First-principles data

| formula | space group | system | method | result |
|---|---|---|---|---|
| Cs2 La1 Te6 Y1 Zn2 | C2/m | - | PET-MAD-S 1.6 (machine-learned potential) | formation energy -1.37 eV/atom |
| monoclinic GaTe | C2/m | 2D form, 2 layers | optB88-vdW | electron affinity 3.55 eV |